First-principles data

With PBEsol, we obtain for the band of the wag of BH2 bonded to two Si (one mode per cell) at the reacting site after the step B2H6(g) → BH3* + BH3(g) (at the two atoms of one dimer (bare Si and bare Si)) on otherwise H-covered Si(001)-2×1 (2.4 nm² cell) (remark: not checked against measurements; the product may have lower forms; rough, from few k-points) an in-plane IR intensity per cell (x + y) of 29 km/mol.

With r2SCAN+rVV10, we obtain for the band of the rock of CH3 bonded to N (mixed with the antisymmetric N-C stretch of CH3 bonded to N; the 4th highest in wavenumber of 4 such; one mode per cell) at the reacting site before the step O-H* + O-SiMe2(NMe2)* → (O)2SiMe2* + HNMe2 (earlier: SiMe2(NMe2)2 binds at O-H and loses NMe2 as HNMe2) on a-SiO2 surface at a coverage of 4.1 OH/nm² (A_cell = 1.5 nm²) (remark: not checked against measurements; one small patch, and a learned potential made the glass) an IR intensity per cell with the field normal to the surface of 2.2 km/mol.

With rev-vdW-DF2, we obtain for the band of the symmetric N-H stretch of NH2 bonded to Si (2 modes per cell) at the reacting site after the step N-H* + Hf(NEtMe)4 → N-Hf(NEtMe)3* + HNEtMe on β-Si3N4(0001) surface terminated with 6.0 NH2 and 6.0 NH per nm² (A_cell = 1.5 nm²) (remark: not checked against measurements; the product may have lower forms) an IR intensity per cell with the field normal to the surface of 6.7 km/mol.

Calculations on the band of the O-H stretch of OH bonded to Hf (one mode per cell) at the reacting site after the step O-HfCl3* + H2O → O-HfCl2(OH)* + HCl (earlier: HfCl4 binds at O-H and loses Cl as HCl) on hydroxylated α-Al2O3(0001), with 15.3 bridging OH per nm² (1.4 nm² cell) with r2SCAN+rVV10 (remark: not checked against measurements; the product may have lower forms) yield an IR intensity per cell with the field normal to the surface of 43 km/mol.